RPBE + Boltzmann transport run on L10 PtCd (remark: the same calculation in r2SCAN missed its lab check) finished: ρa(673 K), phonon-limited = 12.7 uOhm cm, ρc(673 K), phonon-limited = 7.29 uOhm cm, direction-averaged phonon-limited resistivity at 673 K = 10.2 uOhm cm
RPBE//rev-vdW-DF2 run on elementary step Al(CH3)2Cl* → Al(CH3)Cl* + CH3* on IrAl(110) with mixed Al/Ir termination (remark: this method puts whole depositions too far uphill) finished: reaction energy with each species adsorbed separately = -0.32 eV
r2SCAN+rVV10 run on hydroxylated monoclinic ZrO2(-111) with 4.5 bridging OH nm⁻², inhibitor layer of acetic acid (bound by AcOH + OH* → C2H3O2* + H2O), A = 1.33 nm² per cell (remark: this method missed its lab check on layers' densities and losses) finished: stepwise reaction energy per added molecule for a coverage increase from 0 to 0.8 molecules/nm² = -1.11 eV, stepwise reaction energy per added molecule for a coverage increase from 0.8 to 1.5 molecules/nm² = -1.14 eV, stepwise reaction energy per added molecule for a coverage increase from 1.5 to 2.3 molecules/nm² = -1.16 eV, stepwise reaction energy per added molecule for a coverage increase from 2.3 to 3 molecules/nm² = -0.53 eV, stepwise reaction energy per added molecule for a coverage increase from 3 to 3.8 molecules/nm² = -0.75 eV, stepwise reaction energy per added molecule for a coverage increase from 3.8 to 4.5 molecules/nm² = -0.29 eV
r2SCAN-D4//ωB97X-D3(BJ) run on gas-phase ion-pair formation e⁻ + BMe2I → BMe2⁺ + I⁻ + e⁻ (remark: not checked against measurements) finished: thermodynamic threshold energy at 0 K = 6.69 eV
PBE0-D3(BJ) run on the gas-phase reaction GaCl(NH2)2 → GaCl(NH2) + NH2 finished: d(Ga-N) to the leaving ligand in the reactant = 1.798 angstrom, total bond order to the leaving ligand (Wiberg-Mayer analysis) = 0.98, relaxed force constant of the breaking bond = 318 N/m, q_Bader(leaving ligand) in the reactant = -0.53 e, vertical bond dissociation energy, electronic energy only = 377 kJ/mol
LAK on r2SCAN geometries run on a-In–Ga–Zn–O with cation ratio In:Ga:Zn = 2:1:2, O atom (bonded to 2 Ga and 1 Zn; 2.58 Å from the defect) at interstitial H (charge -1; as H on metal; nearest metals Ga at 1.6 Å, Ga at 2.1 Å, Zn at 2.9 Å, Ga at 3.2 Å and Ga at 3.2 Å) (remark: such values missed their lab check; a learned potential made the glass; usually not the lowest form at this charge) finished: C_Q(¹⁷O) = 4.37 MHz
transition-state theory on optB88-vdW//r2SCAN+rVV10 run on amorphous SiO2 with 4.1 OH per nm², reaction O-H* + Zr(NMe2)4 → O-Zr(NMe2)3* + HNMe2 (Zr(NMe2)4 = tetrakis(dimethylamido)zirconium) at a full inhibitor layer of (dimethylamino)trimethylsilane (bound by SiMe3(NMe2) + H* → SiC3H9* + C2H7N; 2.8 per nm²), 1.45 nm² cell, gas at 10 Pa (remark: not checked against measurements; one patch of a glass that a learned potential made; the slab has a lower form; with estimated vibrations) finished: log10(r_net / s⁻¹) per site at 150 °C, competing reactions neglected = -13.4, log10(r_net / s⁻¹) per site at 250 °C, competing reactions neglected = -12.1, log10(r_net / s⁻¹) per site at 350 °C, competing reactions neglected = -11.1
B2GP-PLYP-D3(BJ)//ωB97X-D3(BJ) run on gas-phase dissociation GaMe(NiPr2) → Ga(NiPr2) + CH3 (remark: not checked against measurements) finished: bond strength (BDE, 0 K) = 1.01 eV
HSE06 on r2SCAN geometries run on amorphous In-Ga-Zn oxide (In:Ga:Zn = 10:1:1), O atom (neighbours Ga at 1.80 Å (which has 3 O), In at 2.11 Å (5 O), In at 2.11 Å (5 O); 3.14 Å from the defect) at an O vacancy (charge +1; the missing O was bonded to 3 In and 1 Ga; nearest metals Ga at 1.9 Å, In at 2.3 Å, In at 2.5 Å, In at 2.8 Å and In at 3.5 Å) (remark: not checked against measurements; a learned potential made the glass; this form is never the stable one in HSE06) finished: oxygen-17 isotropic hyperfine coupling (HFC) = -42.3 MHz, ¹⁷O hyperfine principal value (smallest in magnitude) = -34.9 MHz, intermediate-magnitude principal component of the oxygen-17 hyperfine interaction = -35.4 MHz, ¹⁷O hyperfine tensor eigenvalue of greatest magnitude = -56.6 MHz
ωB97X-D3(BJ) run on gaseous SiCl3(dmae)⁻, doublet, anion of: trichloro(2-dimethylaminoethoxy)silane finished: center-to-ligand d_min(Si–Cl) = 2.128 angstrom, longest Si–Cl distance from the central atom to a ligand = 2.304 angstrom, R_Si–O = 1.669 angstrom, R_Si–N = 2.892 angstrom, narrowest Cl–Si–Cl angle = 96 degrees, widest Cl–Si–Cl angle = 159 degrees
DFT (r2SCAN) run on orthorhombic TiSi2 (space group Fddd), freestanding 1.07-nm-thick (001)-oriented thin film, slab of 5 atomic planes, indexed with a shortest and c longest (remark: this method missed its lab check on elements' work functions; magnetic here, unlike the bulk, perhaps spuriously) finished: electron work function = 3.69 eV
DFT (LDA) run on Ca/Ti co-substituted wurtzite Al0.75Sc0.25N with cation-site fractions of 8.33% Ca and 8.33% Ti, fully relaxed, single Al28Sc12Ti4Ca4N48 SQS, single domain (remark: the same calculation in r2SCAN+rVV10 missed its lab check) finished: piezoelectric strain constant d33 = 32.8 pm/V, piezoelectric strain constant d31 = -11.9 pm/V, piezoelectric strain constant d15 = -2.9 pm/V, effective piezoelectric coefficient d33,f of a clamped film along c = 15.01 pm/V
DFT (r2SCAN) run on H-decorated O vacancy near the interface of amorphous SiO2 on amorphous InGaZnO4 (interface model 2), depth in a-InGaZnO4 = 2.3 Å, relative to interface 1 (remark: one site in one model; the passivant doesn't stay bonded at the defect; this method missed its lab check) finished: O-H bond distance, charge state +3 = 0.973 angstrom, ωe of the O-H stretch, charge state +3 = 3593 cm⁻¹, anharmonic ν(O-H), q = +3 = 3380 cm⁻¹, harmonic O-D stretch wavenumber at charge state +3 = 2616 cm⁻¹, anharmonic O-deuterium stretching vibrational frequency in the +3 charge state = 2503 cm⁻¹
harmonic transition-state theory on RPBE//rev-vdW-DF2 run on ring-opening reaction of cyclo[C(CH2CH3)(O)CHCHCHCH]* to adsorbed CH3CH2C(O)CHCHCHCH over Rh(111) finished: log10 of the forward rate constant in s⁻¹ at 200 °C = 6.8, log10 of the forward rate constant in s⁻¹ at 300 °C = 7.9, log10 of the forward rate constant in s⁻¹ at 400 °C = 8.8, log10(k_rev/s⁻¹) at 300 °C = 4.7
PBE0-D3(BJ) run on gaseous W(SiMe3)Cl5 finished: d_W-Si (central atom-ligand bond) = 2.616 angstrom, d_min(W-Cl), central atom to ligand = 2.256 angstrom, r_max(W–Cl), central atom to ligand = 2.445 angstrom, intrinsic atomic orbital charge on the central W = 1.11 e, net Bader charge on the W center = 1.89 e
transition-state theory on r2SCAN+rVV10 run on clean (0001) surface of cobalt, reaction [C6H5N]H* + HfCl4 → [C6H5N]HfCl3* + HCl at a full inhibitor layer of aniline (bound by aniline → C6H6N* + ½ H2; 2.0 per nm²), 10 Pa gas pressure, 1.47 nm² cell (remark: not checked against measurements; from a constrained structure, not a true saddle; the separated products may be too high; the true top may be higher; with estimated vibrations) finished: log10(r_net / s⁻¹) per site at 150 °C, competing reactions neglected = -8.1, log10(r_net / s⁻¹) per site at 250 °C, competing reactions neglected = -4.0, log10(r_net / s⁻¹) per site at 350 °C, competing reactions neglected = -1.3
HSE06 (partly with r2SCAN force constants) + T-matrix and Boltzmann transport run on baddeleyite-type HfO2, point defect La_Hf, defects of charge -1, no scattering by free electrons or holes, mean over crystal directions (remark: the same calculation in r2SCAN missed its lab check on dopants that give free carriers; the defect's scattering is probably a little low; the host's anharmonic force constants fit less well than usual) finished: lattice thermal conductivity at 300 K for a defect concentration of 1 × 10¹⁷ cm⁻³ = 13.1 W/(m K), κL at 300 K with 1 × 10¹⁸ defects/cm³ = 13.0 W/(m K), lattice heat conductivity for 1 × 10¹⁹ defects per cubic centimeter at 300 K = 12.8 W/(m K), lattice thermal conductivity at 300 K for a defect concentration of 1 × 10²⁰ cm⁻³ = 10.9 W/(m K), κL at 300 K with 1 × 10²¹ defects/cm³ = 6.06 W/(m K)
scalar-relativistic MP2 run on pair of neutral Mn and Ga atoms in vacuum, state: lowest found, energy reference: free atoms (remark: not checked against measurements) finished: interaction energy at a separation of 2.2 Å = 0.632 eV
r2SCAN+rVV10 run on unpassivated silicon (100) in the p(2×2) tilted-dimer structure, C atom (bonded to 3 H and Al) of intact adsorbed AlHMe2, at a coverage of 0.85/nm² (remark: at best metastable, as a reacted form is lower) finished: bond length d(C-H) = 1.09 angstrom, bond length d(C-Al) = 1.93 angstrom, z − z(top heavy atom of the adsorbate-free surface) = 1.7 angstrom
r2SCAN+rVV10 run on substrate-free Hf0.5Zr0.5O2 film 3 cation layers thick, cut parallel to the (-111) plane of the monoclinic P21/c crystal, Hf/Zr/Hf/Zr plane sequence, 4 O replaced per side per 44 Å² cell, with 2 F for every O removed (remark: not checked against measurements; the k-mesh can miss a band edge) finished: E_vac − E_VBM averaged over both surfaces = 9.98 eV, electron affinity referenced to the mean vacuum level of the two surfaces = 5.10 eV, calculated electronic band gap (counting any surface states) = 4.88 eV
harmonic transition-state theory on rev-vdW-DF2 run on reaction Ir(acac)2* → Ir(acac)* + acac* on Si-terminated IrSi(011) (axes b < a < c), acac: acetylacetonate (remark: this method missed its lab check on barriers) finished: log10 of the forward rate constant in s⁻¹ at 200 °C = 7.5, log10 of the forward rate constant in s⁻¹ at 300 °C = 8.5, log10 of the forward rate constant in s⁻¹ at 400 °C = 9.1, log10 kb (s⁻¹ per site, unit coverages) at 300 °C = 6.2
RPBE//rev-vdW-DF2 run on O adatom on Ru(0001) precovered with 15.7 Si atoms per nm², in-plane cell area 1.02 nm² (remark: the same calculation in rev-vdW-DF2 missed its lab check on clean surfaces; the layer is metastable) finished: formation energy relative to H2O(g) and H2(g) = -0.20 eV, adsorption energy relative to that on the clean surface (positive = destabilized) = -0.02 eV
BEEF-vdW on rescaled rev-vdW-DF2 geometries run on substitutional Cl at the Mo site 1.7 Å below the Si-terminated (10-11) surface of hexagonal MoSi2, optimized geometry has Cl off its nominal site (remark: the same calculation in rev-vdW-DF2 missed its lab check on pure metals; a host atom moved far off its site; metastable, as a structure with a displaced host atom lies lower) finished: formation energy of substitutional Cl on the Mo site relative to HCl(g) − 1/2 H2(g) and Mo(s) = 2.02 eV
RPBE run on cubic LuRu (space group Pm-3m) (remark: not checked against measurements) finished: electron-phonon coupling constant λ = 0.412, transport electron-phonon coupling constant λtr = 0.408, logarithmically averaged phonon energy ħω_log = 12.4 meV